First-principles data

gaseous WF4Cl2, name: dichlorotetrafluorotungsten
functional: binary-encounter-Bethe (BEB) theory on G0W0 levels//ωB97X-D3(BJ)
remark: not checked against measurements
total electron ionization cross section at 15 eV: 0.791 Å²
total electron ionization cross section at 20 eV: 3.47 Å²
total electron ionization cross section at 30 eV: 8.25 Å²
total electron ionization cross section at 50 eV: 12.8 Å²
total electron ionization cross section at 70 eV: 14.4 Å²
total electron ionization cross section at 100 eV: 14.7 Å²

4H-SiC (P6$_{3}$mc, hexagonal), Re replacing Si (ReSi), 4H polytype, charge -1, on the Si site with 4 C at 1.89 to 1.90 Å, atom: C with 3 Si at 1.86 Å and 1 Re at 2.03 Å, 2.0 Å from the defect
functional: r²SCAN
ground-state partial charge on carbon from Bader analysis: -2.36 e
C Bader charge variation ΔQ with respect to the perfect lattice: 0.37 e

NH$_{2}$/NH-terminated β-Si$_{3}$N$_{4}$(0001) (6.0 NH$_{2}$ nm⁻², 6.0 NH nm⁻²), band of the C-C stretch of CH3 bonded to C (mixed with the skeletal bend at C bonded to three C and Hf; one mode per cell) at the reacting site after the step N-H* + Hf(MeCp)2Me(OMe) → N-Hf(MeCp)2(OMe)* + CH4, 1.5 nm² cell
functional: rev-vdW-DF2
remark: such values missed their lab check in r2SCAN+rVV10; the product may have lower forms
band position (harmonic approximation): 626 cm^-1

Si-I, Cr-Zn pair (Cr$_\text{i}$–Zn$_\text{Si}$), charge 0, spin 2, about Cs symmetry, nucleus: Cr with 1 Zn at 2.45 Å and 9 Si at 2.54 to 2.84 Å, part of the defect and with the most spin
functional: r2SCAN on HSE06 geometries
remark: transition-metal guests' couplings missed their lab check; the orbital term is left out, and may be large; in a test radical the isotropic part was over 25% off the all-electron value
isotropic ⁵³Cr hyperfine coupling constant: 4.33 MHz
chromium-53 anisotropic hyperfine coupling T (A∥ = a$_{iso}$ + 2T): -2.27 MHz

LaF$_{3}$(0001), ligand transfer F* + NbCl5 → Cl* + NbFCl4, which hands Cl to a top La atom (originally bonded to 9 F), 1.33 nm² cell
functional: ωB97M-V//r2SCAN+rVV10
remark: r2SCAN+rVV10 missed its lab check on barriers; a higher saddle may lie on the way; a lower path may exist; a more strongly bound state lies off this path
overall activation energy with desorption included, taken as the largest climb from any state to a later one: 1.35 eV

gas-phase reaction Mo(MeCp)(CO)(NO) + Si(NH2)(OSiH3)3 → MoH(NHSi(OSiH3)3)(MeCp)(CO)(NO), second reactant: a molecular model of an amino group on oxide; surface modeled: silicon oxynitride
functional: transition-state theory with Eckart tunneling on ωB97M-V//ωB97X-D3(BJ)
remark: not checked against measurements; overstated, as the saddle lies below the reactants; the pair may be trapped as a complex
log₁₀[k$_{∞}$(100 °C)/(cm³ molec⁻¹ s⁻¹)]: -16.3
log₁₀[k$_{∞}$(200 °C)/(cm³ molec⁻¹ s⁻¹)]: -16.6
log₁₀[k$_{∞}$(300 °C)/(cm³ molec⁻¹ s⁻¹)]: -16.8
log₁₀[k$_{∞}$(400 °C)/(cm³ molec⁻¹ s⁻¹)]: -16.9

hexagonal La2O3 (P-3m1), F on O's site next to a vacancy of La, charge -3, spin 1/2, on the O site with 4 La at a mean 2.39 Å, about Cs symmetry, nucleus: F with 3 La at 2.48 to 2.49 Å, part of the defect, 2.48 Å from the atom with the most spin
functional: DD-PBE0 on HSE06 geometries
isotropic part of the fluorine-19 hyperfine coupling: 21.2 MHz
axial component b of the fluorine-19 hyperfine interaction (A∥ = a$_{iso}$ + 2b): 26.9 MHz
local spin population from Voronoi analysis: 0.065 electrons

hydroxylated α-Al2O3(1-102), with 4.1 terminal OH and 4.1 bridging OH per nm², after adsorbing 4.9 HCl per nm², 1.22 nm² cell
functional: HSE06//r2SCAN+rVV10
remark: the starting surface has a lower form
E$_{v}$ of the slab's upper half relative to E$_{vac}$: -8.34 eV
CBM of the slab's upper half vs. vacuum: -1.50 eV

amorphous indium gallium oxide with an atomic In:Ga ratio of 1:2, O atom (bonded to 3 Ga at 1.83 to 1.93 Å), defect-free, quenched sample 5
functional: r²SCAN
remark: such values missed their lab check; a learned potential made the glass
nuclear quadrupole coupling constant C_Q of ¹⁷O: 6.34 MHz
quadrupolar asymmetry parameter η$_{Q}$: 0.11

amorphous Ga-Zn oxide (Ga:Zn = 1:5), O atom (neighbours Ga at 1.81 Å (which has 4 O), Zn at 1.95 Å (4 O), Zn at 1.95 Å (4 O); 3.22 Å from the defect) at an O vacancy (charge 0; the missing O was bonded to 1 Ga and 3 Zn; nearest metals Zn at 1.4 Å, Zn at 1.8 Å, Zn at 1.9 Å, Ga at 3.0 Å and Zn at 3.4 Å), 1 eV broadening, energy scale calibrated to ZnO's measured peak
functional: r2SCAN with half a core hole
remark: not checked against measurements; a learned potential made the glass; includes a lasting rearrangement of the glass
X-ray absorption cross-section σ at O K-edge peak 1 of 3: 1.02 Mb
σ$_{peak}$ (O K-edge, 2nd of 3 peaks): 1.06 Mb
O K-edge XANES peak cross-section (peak 3 of 3): 0.51 Mb

clean GaP(110), recoil ejection of Ga from the surface, kick along the outward normal to the Ga atom, which has 3 Ga-P bonds to the surface and lies 0.60 Å below the highest atom, 1.25 nm² cell at 0 K
functional: r2SCAN molecular dynamics
remark: not checked against measurements
estimated kinetic energy remaining in the outward motion of Ga once free of the surface, given a recoil of 7.103 eV: 0.21 eV
estimated kinetic energy remaining in the outward motion of Ga once free of the surface, given a recoil of 7.494 eV: 0.54 eV
estimated kinetic energy remaining in the outward motion of Ga once free of the surface, given a recoil of 9.182 eV: 2.19 eV

decomposition of adsorbed Ni(CH$_{2}$CHCH$_{2}$)$_{2}$ to adsorbed Ni(CH$_{2}$CHCH$_{2}$) and CH$_{2}$CHCH$_{2}$ over Ni/Si-terminated NiSi(111) with 2.6 preadsorbed silicon atoms per square nanometer, 1.16 nm² cell
functional: harmonic transition-state theory on r2SCAN+rVV10//rev-vdW-DF2
remark: the same calculation in rev-vdW-DF2 missed its lab check on clean surfaces' barriers; may be too fast, as any rise to the separated fragments isn't counted
log10 of the forward rate constant in s⁻¹ at 200 °C: 7.9
log10 of the forward rate constant in s⁻¹ at 300 °C: 8.8
log10 of the forward rate constant in s⁻¹ at 400 °C: 9.4
log10 of the reaction probability per incident gas molecule at 300 °C: 0.0

bare ZnO(10$\bar{1}$0) in the wurtzite structure, ordered monolayer of the carboxylic acid C13H23F3O2 (R-COOH → RCOO* + H*, R = 12,12,12-trifluorododecyl, H* on a surface anion), 2.98 molecules per nm², 1 per cell
functional: rev-vdW-DF2
remark: not checked against measurements
energy change per molecule on reaction of the gas with the uncoated surface (negative if energy is released): -3.25 eV
area-normalized reaction energy with respect to the uncoated substrate and the vapor (negative values favorable): -9.7 eV/nm²

alpha-GaN, Sc-Mn pair (ScGa–MnGa), charge 0, spin 2, about Cs symmetry, nucleus: Sc with 4 N at 2.05 to 2.09 Å, part of the defect, 3.17 Å from the atom with the most spin
functional: HSE06
remark: transition-metal guests' couplings missed their lab check
⁴⁵Sc isotropic hfc constant: 0.69 MHz
(A$_{∥}$ − a$_{iso}$)/2 for the ⁴⁵Sc nucleus: 0.57 MHz

vacancy-compensated Er-doped Pca2₁ HfO$_{2}$, Er on 6.25% of cation sites and vacancies on 1.56% of O sites, (001) film at +2% biaxial strain, one quasi-random Hf30Er2O63 cell, uniform polarization reversal with oxygen crossing the cation planes, through Pbcm
functional: LDA
remark: not checked against measurements
polarisation switching barrier: 158.0 meV per formula unit
total energy change on polarization reversal with the dopant configuration frozen: 3.2 meV per formula unit
P$_{s}$ along c (ΔP/2): 67.6 μC cm⁻²

Al8SbAs7 (F-43m), Br on As's site, an ordered alloy, on the 24g site with 4 Al neighbours at a mean 2.47 Å
functional: HSE06
upper limit of the stable charge-state range: 2 e
lowest stable charge state: 0.00 e

AlN:Hf,C (layered hexagonal, planarity enforced, Hf = 2.08% of cations, C = 2.08% of anions), stress-free, one quasi-random Al47HfCN47 cell
functional: HSE06 on r2SCAN+rVV10 geometries
remark: not checked against measurements
total energy relative to the wurtzite structure: 207.1 meV per formula unit

diffusion of the W self-interstitial along the coincidence interface of tetragonal WSi2(110) with Ta-terminated WC-type TaN(0001), matched at 4:9 surface cells, rotated by 0.2°, TaN strained by 3.1% and 2.3%
functional: RPBE
remark: the same calculation in r2SCAN missed its lab check; an idealized interface; may depend on the cell's width; the defect's lowest form includes an antisite, and might come apart; a path might leave an antisite behind
[$\bar{1}$11] migration barrier: 2.95 eV
activation energy for in-plane migration normal to [$\bar{1}$11]: 2.95 eV
excess migration barrier over bulk for the easiest direction: 1.41 eV
migration barrier in the easiest direction minus the bulk's, plus the segregation energy: -2.89 eV

m-HfO$_{2}$, H-vacancy pair (H$_\text{i}$–V$_\text{Hf}$), net spin 0 μB at charge +1 and 1 μB at charge 0, in a metastable form at charge +1
functional: HSE06
remark: may be a broken-symmetry spin state
total mass-weighted distortion ΔQ (+1/0): 3.18 amu^½ Å
maximum ionic displacement between the +1 and 0 charge states: 0.14 Å

breaking of the Mo-O bond in a cluster model of MoO$_{3}$, MoO$_{2}$(OH)-OMoO$_{2}$OH, on reaction with H$_{3}$PO$_{4}$ in the aqueous phase, 4 further explicit waters, etchant at 1 mol/L, a path on which the metal first binds the new group
functional: ωB97M-V/SMD//B3LYP-D4
remark: this method missed its lab check; the metal has fewer neighbors than in many solids, so may react far more easily than its film; the metal may hold too few waters; ωB97M-V's barriers on metals are below measured ones; forms with a further bridge, which can be much lower, were left out
ΔG‡(25 °C, largest rise from reactants or any earlier minimum): 45.0 kJ mol⁻¹
log10 of the pseudo-first-order Eyring rate constant per bond in s⁻¹ at 25 °C and 1 mol/L etchant: 4.9

bilayer of GaSe-type GaInS2 (S-Ga-In-S from the bottom) on HfSe2 midway between AbC AbbA and AbC BccB stacking, sites lettered from the bottom, anions in capitals, strained to a common lattice
functional: rev-vdW-DF2
remark: not checked against measurements
potential step (top vacuum minus bottom vacuum): -318.5 mV

shorted metal-ferroelectric-metal structure of Pca2_1 Hf$_{0.5}$Zr$_{0.5}$O$_{2}$(001) with Ti-terminated TiN(111) as top and bottom electrodes, 8 cation planes thick, ordered alloy, rock-salt TiN strained to fit the film, abrupt single-domain model, polarization counted from cubic fluorite, with 1/2 F added for each outermost cation at its top interface, at the top electrode
functional: RPBE on r2SCAN+rVV10 geometries
remark: the same calculation in r2SCAN+rVV10 missed its lab check; sensitive to spin; includes any change in the interface's bonding
change in electron Schottky barrier height on polarization reversal (P away from minus toward the electrode): -0.12 eV

ferroelectric orthorhombic (Pca2_1) Hf$_{0.5}$Zr$_{0.5}$O$_{2}$(111) sandwiched between short-circuited Pt(111) electrodes, 6 cation planes thick, ordered alloy, fcc Pt strained to fit the film, abrupt single-domain model, polarization counted from cubic fluorite, with La in place of all the outermost cations and 1/2 O removed for each outermost cation at its top interface, polarized away from the top interface
functional: PBEsol on r2SCAN+rVV10 geometries
remark: the same calculation in HSE06 missed its lab check
electron barrier Φ$_{e}$ at the interface with negative bound polarization charge: 3.01 eV
E$_{C}$ − E$_{F}$ at the interface that the polarisation points towards: 2.04 eV
φ$_{Bp}$ at the interface where P points from the electrode into the film: 0.91 eV
hole barrier height for polarization directed toward the interface: 1.89 eV

clean Mo(110), C atom (in C5H5; bonded to H and 2 C, and to 2 Mo of the surface; one of 4 alike) of the adsorbed product of the step CoCp2 → Co(C5H5)* + C5H5*, coverage 0.89 per nm²
functional: r2SCAN on r2SCAN+rVV10 geometries
remark: the product may have lower forms
Bader effective charge of carbon in the ground state: -0.32 e
Bader atomic charge q(C) in the core-hole final state, hole charge counted: -1.20 e
change in adsorbate Bader electron population from the ground state to the core-hole state (overestimates electron transfer): 0.85
range (max − min) of C 1s shifts over like atoms in the initial-state approximation: 0.23 eV

Ga$_{7}$AlAs$_{8}$ (F$\bar{4}$3m, cubic), Cu replacing Ga (CuGa), an ordered alloy, on the 4a site with 4 As neighbours at a mean 2.46 Å
functional: r2SCAN with HSE06 band edges
remark: this method missed its lab check
upper limit of the stable charge-state range: 0.00 e
lowest stable charge state: -2 e

In$_{2}$O$_{3}$ with an amorphous structure, In atom (neighbours O at 2.05, 2.12, 2.16, 2.18 and 2.20 Å; nearest metal In at 3.17 Å; 2.13 Å from the defect) at an O vacancy (charge +2; the missing O was bonded to 4 In; nearest metals In at 2.1 Å, In at 2.1 Å, In at 2.6 Å, In at 3.0 Å and In at 3.5 Å)
functional: HSE06 ΔSCF on r2SCAN geometries
remark: not checked against measurements; a learned potential made the glass; without the cell's charged background, about 0.2 eV higher per unit of positive charge
In 3d core-level binding energy shift relative to the In average in the defect-free film: 0.13 eV

amorphous gallium zinc oxide with an atomic Ga:Zn ratio of 1:1, mean spectrum of 8 random O atoms, defect-free, quenched sample 1, 1 eV broadening, energy scale calibrated to ZnO's measured peak
functional: r2SCAN with a full core hole
remark: not checked against measurements; a learned potential made the glass
absorption cross-section at the only O K-edge peak: 1.11 Mb

AlN (P6$_{3}$mc, hexagonal), cleavage along a (10$\bar{1}$0) plane doped with Sb at N sites, wurtzite structure, 1.62 Sb per nm² or 1 per 4 primitive cells of the plane, neutral cell, cut between atomic planes 1.79 Å apart, with Al and N outermost on both sides
functional: r²SCAN
tensile stress across the cleavage plane when rigidly opened by 0.25 Å: 33.8 GPa
tensile stress across the cleavage plane when rigidly opened by 0.45 Å: 39.2 GPa
tensile stress across the cleavage plane when rigidly opened by 0.65 Å: 36.9 GPa
tensile stress across the cleavage plane when rigidly opened by 0.9 Å: 29.9 GPa
tensile stress across the cleavage plane when rigidly opened by 1.4 Å: 15.8 GPa
tensile stress across the cleavage plane when rigidly opened by 2.2 Å: 4.74 GPa

P21/c monoclinic phase of HfO$_{2}$ with Gd dopants at 6.25% of cation sites and charge-neutralizing O vacancies at 1.56% of sites, clamped to the polar phase's (111) plane at 0% biaxial strain, in its own lowest orientation, one quasi-random Hf30Gd2O63 cell
functional: r2SCAN+rVV10
remark: not checked against measurements; the monoclinic phase is strongly distorted
energy relative to the polar orthorhombic Pca2_1 film: 41.4 meV per formula unit

NH2 adsorbed on Rh(211) precovered with 1.7 hfac per nm², 1.78 nm² cell, hfac: hexafluoroacetylacetonate
functional: rev-vdW-DF2
remark: the layer has a lower arrangement that the search missed; the search may have missed a lower arrangement of the layer
net Bader charge of the adsorbate: -0.20 e
adsorption-induced work function change: -0.16 eV
highest adsorbate normal-mode frequency (harmonic approximation): 3441 cm^-1

aqueous cleavage of the Ge-S bond of Ge(OH)3-SGeH3 (a cluster model of sulfur-passivated germanium) by HF, 3 further explicit waters, etchant at 1 mol/L, associative path
functional: ωB97M-V/SMD//B3LYP-D4
remark: this method missed its lab check; the change with temperature is unreliable
ΔG‡(80 °C, largest rise from reactants or any earlier minimum): 81.0 kJ mol⁻¹
log10 of the pseudo-first-order Eyring rate constant per bond in s⁻¹ at 80 °C and 1 mol/L etchant: 0.9

chlorine-covered germanium (001) 2×1 surface, reaction GeH4(g) + Cl* → GeH3* + HCl(g) (exchange with a surface group; the two bonds swap partners) at a surface Sn atom next to Ge, 2.56 nm² cell
functional: ωB97M-V//r2SCAN+rVV10
remark: not checked against measurements
E$_{ads}$ before reaction (negative = bound): -0.24 eV
E$_{rxn}$ (separated products vs. separated reactants): -0.05 eV
product-complex energy relative to the separated reactants (products adsorbed, not yet desorbed): -0.18 eV
energy of desorption of the gaseous product: 0.14 eV